Calculated properties

- TiAgCu4 in F-43m, neutral titanium-site vacancy (V_Ti), 24-atom cell: v2-sregTM average DOS within approximately ±0.4 eV of the Fermi level 0.607 states/eV per atom
- La3Ag2Zn in P4/mmm: DFT-PBEsol (remark: without LO-TO splitting) maximum zone-center phonon frequency (no LO-TO splitting) 122 cm⁻¹
- La6RhP2S3 in C2/m, neutral S vacancy (site 2 of 2), 36-atom cell: DFT-HSE06 average DOS within approximately ±0.4 eV of the Fermi level 0.451 states/eV per atom
- In2GaPSb2 in P3m1, (11-20) surface plane, 8.7 Å film: r²SCAN+rVV10 ionization energy 4.95 eV